formula  space group  system  theory  result
Mg5Ge3H  No. 140  -  r²SCAN  density of states within about 0.4 eV of the Fermi level 0.225 states/eV per atom
CaSrO4  I422  +3% uniaxial strain along [001], other dimensions held  GGA-PBEsol  calculated smallest direct gap 2.786 eV